Calculated properties

Zn at the Σ5 (001) twist grain boundary in fcc Rh, substituting for Rh, 2.77 solute atoms per nm²; LAK + Landauer transport (remark: the same calculation in r2SCAN missed its lab check on pure metals' clean boundaries; may not be converged); segregation-induced change in GB specific resistance: 0.098 fΩ m²; specific resistance: 0.474 fΩ m²; average reflection probability R: 53.2 %; specific Landauer conductance (per unit area): 1.123 ×10¹⁵ S/m²
the aqueous conversion of [Y(C2H4NO2)2(H2O)4]⁺ (dodecahedral, singlet, ligand bound by 2 amine N and 2 carboxyl O) to [Y(C2H4NO2)(C2H5NO2)(OH)(H2O)4]⁺ (square antiprismatic, singlet, ligand bound by 1 amine N and 2 carboxyl O, protonated at amine N), balanced by liquid water; ligand, in any protonation state: glycinate; ωB97M-V/SMD//B3LYP-D4 with no outer waters (remark: not checked against measurements); standard free energy change ΔG° at 25 °C: 18.9 kJ/mol
a-InGaZnO (In:Ga:Zn = 1:2:1), O atom (neighbours Ga at 1.89 Å (which has 4 O), In at 2.23 Å (4 O), In at 2.26 Å (5 O), In at 2.46 Å (5 O); 3.45 Å from the defect) at an O vacancy holding one H (charge 0; as H on metal; the missing O was bonded to 2 In and 1 Ga; nearest metals Ga at 2.0 Å, In at 2.1 Å, In at 2.2 Å, In at 3.2 Å and Zn at 3.3 Å); r²SCAN (remark: not checked against measurements; a learned potential made the glass; it may ionize in a larger cell; this form is never the stable one in HSE06); Fermi contact coupling A$_{iso}$ of ¹⁷O: -178 MHz; principal ¹⁷O hyperfine coupling constant of smallest magnitude: -162 MHz; ¹⁷O hyperfine principal value (intermediate in magnitude): -163 MHz; principal value of A(¹⁷O) with the largest magnitude: -210 MHz
gas-phase BCl$_3$ addition to Ta((CH$_3$)$_3$CN)(N(CH$_3$)$_2$)3 forming Ta(BCl$_2$NC(CH$_3$)$_3$)(N(CH$_3$)$_2$)3Cl; transition-state theory with Eckart tunneling on PBE0-D3(BJ)//ωB97X-D3(BJ) (remark: not checked against measurements; a lower saddle may exist; overstated, as the saddle lies below the reactants; may be far slower at low pressure); base-10 logarithm of the limiting high-pressure rate constant k$_∞$ in cm³ molecule⁻¹ s⁻¹ at 100 °C: -15.1; base-10 logarithm of the limiting high-pressure rate constant k$_∞$ in cm³ molecule⁻¹ s⁻¹ at 200 °C: -15.2; base-10 logarithm of the limiting high-pressure rate constant k$_∞$ in cm³ molecule⁻¹ s⁻¹ at 300 °C: -15.3; base-10 logarithm of the limiting high-pressure rate constant k$_∞$ in cm³ molecule⁻¹ s⁻¹ at 400 °C: -15.3
a-SiO$_2$ with 4.1 F/nm², etch step (*O)2SiF2 + Cl(g) → (*O)SiClF2 + *O• (Cl• breaking the Si-O back bond, from the Si side), at a site where one Si atom starts bonded to F at 1.56, F at 1.58, O at 1.60, O at 1.61 Å, 1.45 nm² cell; transition-state theory on HSE06-D3(BJ)//r2SCAN+rVV10 with a ωB97M-V cluster correction (remark: r2SCAN+rVV10 missed its lab check on barriers; a lower path may exist; one patch of a glass that a learned potential made; one site of one small amorphous model; semilocal DFT tends to lower or remove radicals' barriers; the surface is metastable, as it has a lower form); base-10 logarithm of the forward rate constant in s⁻¹ at 25 °C, with the adsorbed state as the initial state: -19.9; base-10 logarithm of the forward rate constant in s⁻¹ at 250 °C, with the adsorbed state as the initial state: -6.1
non-crystalline Nb$_2$O$_5$, reaction Nb-O + H2S → Nb-SH + H-O of one molecule with one Nb-O bond, at one 3.39 Å bond picked for a low transition state, with the attacked Nb bonded to 5 O, and the leaving O to 2 Nb at angles of 113° and 134° to the bond, at the transition state; r2SCAN+rVV10 (remark: a learned potential made the glass; other bonds change too; the attacked bond doesn't fully break; a higher saddle may lie on the way); distance of the departing oxygen atom from the attacked niobium atom: 3.48 Å; Nb(attacked)–S(molecule) distance: 2.79 Å; separation of the migrating hydrogen from the molecule-derived sulfur: 1.46 Å; leaving O–transferred H separation: 1.38 Å
the aqueous equilibrium [Cu(C2H3N3)2(H2O)3]²⁺ ⇌ [Cu(C2H2N3)(C2H3N3)(H2O)3]⁺ + H⁺, ligand, in any protonation state: 1,2,4-triazole; ωB97M-V/SMD//B3LYP-D4 with 12 explicit outer waters (remark: this method missed its lab check; the method's mean absolute error on like measurements is 1.6 log units); acid dissociation constant (pKa) at 25 °C: 4.4; ΔG°_rxn(25 °C): 24.9 kJ/mol
dissociation of adsorbed SiH$_3$N(CH$_3$)$_2$ into adsorbed SiH$_2$N(CH$_3$)$_2$ and H on the Cl-covered, Si-terminated Mo$_3$Si(110) surface (8.9 Cl nm⁻²), 1.35 nm² cell; rev-vdW-DF2 (remark: this method missed its lab check on clean surfaces' barriers; the layer rearranges into a higher form than its reference, and a lower one may exist); intrinsic activation energy of the surface step, from the adsorbed reactant: 1.61 eV; TS energy vs. gas-phase reactant: 1.18 eV
hydrogen-terminated 4H-SiC(0001) with one Si-H bond per top-layer Si atom, etch step (*C)3Si• + NF3(g) → (*C)3SiF + NF2(g) (the dangling bond taking F from NF3), 0.98 nm² cell; r2SCAN+rVV10 (remark: on the hexagonally stacked one of this polytype's two terraces; charges from the smooth valence density); q$_{Bader}$(reacting Si) at the TS: 2.17 e; q$_{Bader}$(reacting N) at the TS: 0.84 e; q$_{Bader}$(reacting F) at the TS: -0.36 e
amorphous ternary oxide containing indium and gallium in a mole ratio of 2 to 1, In atom (bonded to 5 O; to 6 O without the defect; 3.45 Å from the defect) at an O vacancy holding one H (charge -1; as H on metal; the missing O was bonded to 2 In and 1 Ga; nearest metals Ga at 1.8 Å, In at 2.0 Å, In at 2.4 Å, In at 3.4 Å and In at 3.5 Å); LAK on r2SCAN geometries (remark: such values missed their lab check, which had only other elements; a learned potential made the glass; it may ionize in a larger cell; metals trap two of the electrons, and in HSE06 such forms are almost never as stable as charge +1; includes a lasting rearrangement of the glass); ¹¹⁵In C_Q: -162 MHz
Si–N bond cleavage by aqueous OH⁻ in the silicon nitride cluster model SiF$_3$-N(SiH$_3$)$_2$, 6 further explicit waters, etchant at 1 mol/L, associative path; LC-ωPBE-D3(BJ)/SMD//B3LYP-D4 (remark: this method missed its lab check; ωB97M-V's Si-N barriers are far below those from measured etch rates); Gibbs free energy barrier at 25 °C (largest rise from the reactants or any preceding minimum): 69.0 kJ/mol; log10 of the Eyring rate constant per bond (s⁻¹) at 25 °C and 1 M etchant: 0.7
gas-phase electron-impact dissociative ionization WBr6 + e⁻ → Br⁺ + WBr5 + 2e⁻; CCSD(T)//ωB97X-D3(BJ) (remark: not checked against measurements; some of this molecule's thresholds have a large triples correction; includes a large, rough spin-orbit shift); thermochemical threshold at 0 K: 12.96 eV
diamond cubic Si (Fd$\bar{3}$m), complex of Al on a lattice site and Te on a lattice site, net spin 0 μB at charge +1 and 1 μB at charge 0; HISS (remark: depends on the cell's size; such values missed their lab check); optical ionization energy (vertical) for electron detrapping from charge 0: 0.10 eV; classical (Franck-Condon) emission energy for radiative hole capture at charge 0: 1.32 eV; vertical absorption energy for exciting a valence band electron to the defect at charge +1: 1.38 eV
CH$_3$C(CH$_2$)CH$_3$* → CH$_3$C(CH)CH$_3$* + H* on the Si-terminated Mo$_5$Si$_3$(110) surface; r2SCAN+rVV10//rev-vdW-DF2 (remark: not checked against measurements); Δ$_r$E for separately adsorbed species: 0.17 eV
substitutional F on the O site in amorphous In-Ga-O (In:Ga = 1:5), at an O site originally bonded to Ga at 1.85 Å, Ga at 1.86 Å, In at 2.18 Å; HSE06 (relaxed in HSE06) (remark: a learned potential made the glass; not checked against measurements; one site in one model); Fermi level, counted upwards from the conduction band minimum, at which the ion takes two electrons and parts into a neutral O vacancy and a distant ion (charge +1): 0.23 eV
molybdenum sulfide (MoS$_2$), Mo PKA, 2H polytype, bonded to 6 S, 150-atom cell at 0 K, at r2SCAN+rVV10's lattice, kicked about 3° off the line of one of its bonds, away from that neighbour, 42° from pointing at a bonded neighbour, 47° from the c axis, on a line that passes 1.3 Å from the S atom 3.8 Å ahead; r2SCAN molecular dynamics; maximum displacement of the primary knock-on atom after a recoil of 6.91 eV: 0.87 Å; maximum displacement of the primary knock-on atom after a recoil of 11.9 eV: 1.77 Å; maximum displacement of the primary knock-on atom after a recoil of 14.3 eV: 1.98 Å; maximum displacement of the primary knock-on atom after a recoil of 17.2 eV: 2.22 Å; maximum displacement of the primary knock-on atom after a recoil of 20.6 eV: 2.77 Å; maximum displacement of the primary knock-on atom after a recoil of 24.8 eV: 4.43 Å
AuAl$_2$ intermetallic (Fm$\bar{3}$m), vacancy-mediated Mo diffusion, on Al's site, paired with a vacancy of Al; RPBE on r2SCAN geometries (remark: not checked against measurements; may not be converged with the cell's size; a moment differs between the k-meshes); impurity–vacancy binding energy (positive if attractive): 1.38 eV
fluorine-passivated wurtzite ZnO(10$\bar{1}$0) with 11.9 fluorine atoms per nm², ligand transfer F* + Htfac → tfac* + HF (tfac = trifluoroacetylacetonate), which hands tfac to a top Zn atom (originally bonded to 4 F and 1 O), 1.34 nm² cell; r2SCAN+rVV10 (remark: the surface is metastable, as it has a lower form); O-Zn separation at the saddle point (bond formed in the reaction): 1.92 Å; H-F separation at the saddle point (bond formed in the reaction): 1.28 Å; H-O separation at the saddle point (bond broken in the reaction): 1.08 Å; F-Zn distance at the transition state, a bond that the reaction breaks, shorter of two: 1.94 Å; F–Zn distance at the saddle point, longer of two bonds broken by the reaction: 2.52 Å; lower bound on the imaginary-mode wavenumber of the transition state: 60 cm⁻¹
SiH$_2$N(CH$_3$)$_2$–H bond-breaking step SiH$_3$N(CH$_3$)$_2$* → SiH$_2$N(CH$_3$)$_2$* + H* on Si-terminated NbSi$_2$(10$\bar{1}$2) with 3.9 N(CH$_3$)$_2$ nm⁻² preadsorbed, 1.53 nm² cell; RPBE//rev-vdW-DF2 (remark: the layer rearranges into a higher form than its reference, and a lower one may exist; getting through the layer probably has a higher barrier; no saddle, as the path falls straight to the products); E$_{max}$(proposed path) − E(gas-phase reactant): 1.34 eV
Mo (Im$\bar{3}$m), (100) cleavage through a layer of substitutional Pd on Mo sites, 2.52 Pd per nm² or 1 per 4 primitive cells of the plane, neutral cell, cut between atomic planes 1.58 Å apart; r²SCAN (remark: not checked against measurements; r2SCAN probably overstates the clean faces' magnetism); change in unrelaxed cleavage energy per Pd atom with respect to the pristine crystal: -2.51 eV; ideal cleavage strength (rigid separation): 37.3 GPa; change in peak cohesive stress (σ$_{max}$ − σ$_{max}$,pure)/σ$_{max}$,pure: -13.0 %
unsupported (001) nanosheet comprising 6 cationic layers of orthorhombic Pca21-ZrO$_2$, polar axis c, 1×2 cell, with 2 × (OH⁻ added on the positive face and H⁺ added on the negative face), doped with 1 Al for Zr and 1 F for O per 53 Å² cell, dopants in the middle layers; PBEsol on r2SCAN+rVV10 geometries (remark: not checked against measurements; includes a rearrangement of a face; sensitive to the arrangement of H; its sign can depend on which middle layer the dopants took); dopant-induced shift in the vacuum-level step ΔE$_{vac}$ (P+ surface minus P− surface): -1.40 eV
a-InGaZnO$_4$ model prepared by cooling at 3 K/ps, O atom (bonded to 1 In and 2 Ga; 3.44 Å from the defect) at interstitial H (charge -1; as a hydroxyl; nearest metals Ga at 2.4 Å, Zn at 2.4 Å, In at 2.5 Å, In at 2.8 Å and Ga at 3.3 Å); r²SCAN (remark: not checked against measurements; a learned potential made the glass; it may ionize in a larger cell; metals trap two of the electrons, and in HSE06 such forms are almost never as stable as charge +1; includes a lasting rearrangement of the glass; without the cell's charged background, about 0.2 eV higher per unit of positive charge; with the core hole its sign may differ); initial-state O 1s binding energy relative to the average for oxygen in the defect-free film: -0.01 eV; defect-induced initial-state shift in the O 1s binding energy of the same atom: -0.29 eV
c-BAs, complex of Be substituting for B and interstitial H, charge 0, atom: Be with 1 H at 1.40 Å and 4 As at 2.10 to 2.44 Å, part of the defect; r2SCAN ΔSCF (remark: such values missed their lab check, which had only other elements; one k-point can split like atoms by about 0.3 eV; functionals differ on Be's initial-state shifts); Be 1s initial-state CLS vs. Be_B (q = -1): 1.20 eV; Be 1s XPS shift due to final-state effects (referenced to beryllium substituting for boron in the -1 charge state): 0.06 eV
PtAl$_2$ intermetallic (Fm$\bar{3}$m), vacancy-mediated Zn diffusion, on Al's site, paired with a vacancy of Al; PBEsol on r2SCAN geometries (remark: not checked against measurements; activation energies built on it missed their lab check); 3D migration barrier: 0.91 eV; highest saddle-point energy for solute jumps, relative to the most stable solute–vacancy pair: 0.65 eV